Simulation summary

Pnma CaSnO3(001) on P-4m2 AlInP2(100) [zincblende (110)] by r2SCAN+rVV10 → W_sep 2.10 J/m², smallest cross-interface atomic separation 1.84 Å, interface dipole -1.11 eV
GaF3(10-14) (R-3c) on top of AlF3(10-14) (R-3c), lattice match 2 by r2SCAN+rVV10 with HSE06 band edges → valence band step from AlF3 to GaF3 -0.186 eV, conduction band step from AlF3 to GaF3 -3.17 eV
ScSe(100) (Fm-3m)/Cs2S(100) (Pnma) Schottky contact by r2SCAN+rVV10 with HSE06 band edges (remark: this method failed a lab check: a barrier's change between two metals on one substrate) → Schottky barrier to the conduction band 2.75 eV, Schottky barrier to the valence band 0.463 eV
LiI(100) (Fm-3m) on top of PbZrO3(001) (Pbam) by r2SCAN+rVV10 → W_sep 0.905 J/m², smallest cross-interface atomic separation 2.01 Å, interface dipole 1.30 eV
Sc6CuSn2 (P-62m, hexagonal) by r2SCAN+rVV10 → density 4.75 g/cm³, ΔE vs. competing phases 28 meV atom⁻¹, E_coh per atom 4.54 eV/atom, total density of states (TDOS) at E_F 0.63 per eV per atom
Hf2TiHg3B4 (P-3m1, trigonal) by PBEsol → shear modulus μ 72 GPa, modulus of elasticity in tension 186 GPa
BaMgF4(010) (Cmc2_1) on top of PbTe(110) (Fm-3m) by r2SCAN+rVV10 → W_sep 0.342 J/m², smallest cross-interface atomic separation 2.80 Å, interface dipole 0.402 eV
MgBr2(0001) (P-3m1) on top of NiCl2(0001) (R-3m) by r2SCAN+rVV10 with HSE06 band edges → valence band step from NiCl2 to MgBr2 0.207 eV, conduction band step from NiCl2 to MgBr2 1.43 eV
P63mc MgTe(10-10) on Pnnm RuSb2(010) by r2SCAN+rVV10 → W_sep 0.533 J/m², smallest cross-interface atomic separation 2.80 Å, interface dipole -0.00368 eV
Au(001) on Sr2TiO4(001) (K2NiF4 structure) by r2SCAN+rVV10 with HSE06 band edges → Schottky barrier to the conduction band 1.66 eV
P63mc MoN(11-20) on P6/mmm HfB2(11-20) by r2SCAN+rVV10 → W_sep 3.78 J/m², smallest cross-interface atomic separation 1.51 Å, work function difference (MoN minus HfB2) -0.266 eV
MnAs(10-10) (P6_3/mmc)/GaP(100) (F-43m) Schottky contact, lattice match 2 by r2SCAN+rVV10 with HSE06 band edges (remark: this method failed a lab check: a barrier's change between two metals on one substrate) → Schottky barrier to the conduction band 1.50 eV, Schottky barrier to the valence band 0.708 eV
GaAs(111)B (F-43m) on top of SnSe(100) (Pnma) by r2SCAN+rVV10 → W_sep 0.554 J/m², smallest cross-interface atomic separation 2.34 Å, interface dipole 0.605 eV
Si2N2O(110) (Cmc2_1) on top of SbI3(01-12) (R-3) by r2SCAN+rVV10 with HSE06 band edges → valence band step from SbI3 to Si2N2O -0.928 eV, conduction band step from SbI3 to Si2N2O 3.53 eV
FeNi3(100) (Pm-3m) on top of Si(100) (Fd-3m) by r2SCAN+rVV10 → smallest cross-interface atomic separation 2.22 Å, interface dipole -0.0655 eV
YNi2(110) (Fd-3m) on top of SrTiO3(110) (Pm-3m) by r2SCAN+rVV10 → smallest cross-interface atomic separation 1.86 Å, interface dipole -0.352 eV
TiO2(100) (P4_2/mnm) on top of AlNbO4(20-1) (C2/m) by r2SCAN+rVV10 → W_sep 0.667 J/m², smallest cross-interface atomic separation 1.84 Å, interface dipole 0.371 eV
Pt2Si(101) (I4/mmm)/HfO2(100) (P4_2/nmc) Schottky contact by r2SCAN+rVV10 with HSE06 band edges (remark: this method failed a lab check: a barrier's change between two metals on one substrate) → Schottky barrier to the conduction band 3.34 eV, Schottky barrier to the valence band 2.96 eV
CaS(100) (Fm-3m) on top of RbYS2(0001) (R-3m) by r2SCAN+rVV10 → W_sep 0.154 J/m², smallest cross-interface atomic separation 3.55 Å, interface dipole 0.238 eV
NaI(110) (Fm-3m) on top of CdZnTe2(100) (P-4m2) [zincblende (110)], lattice match 2 by r2SCAN+rVV10 → W_sep 0.539 J/m², smallest cross-interface atomic separation 2.97 Å, interface dipole -0.642 eV
monolayer WSSe (S side down) on TiN(100) by r2SCAN+rVV10 with HSE06 band edges (remark: this method failed a lab check: a barrier's change between two contacts, against spectra) → Schottky barrier to the conduction band 0.133 eV, Schottky barrier to the valence band 1.80 eV
MgPd2 (I4/mmm, tetragonal), (103) face by r2SCAN → vacuum work function 4.4 eV
Ir(111) coating on HfSiO4(101) by r2SCAN+rVV10 with HSE06 band edges → Schottky barrier to the conduction band 4.69 eV
Ti5Al2C3(0001) (R-3m) on top of SrO(100) (Fm-3m) by r2SCAN+rVV10 → smallest cross-interface atomic separation 1.90 Å, interface dipole 3.61 eV